{"formula": "transition state in the aqueous oxidation of the Ge-Sn bond of GeH2(OH)-SnH3 (a cluster model of GeSn) by peracetic acid", "case": "3 further explicit waters, etchant at 1 mol/L, one-step oxidation; at this point: Ge-O forms, Sn-O forms, Ge-Sn breaks, O-O breaks and H transfer", "xc": "ωB97M-V/SMD//B3LYP-D4", "WBI of the Ge–Sn bond to the leaving group": 0.75, "IAO charge on the central Ge atom [e]": 0.65, "IAO charge on the leaving Sn [e]": 0.64, "forming-bond Ge–O Wiberg index": 0.37}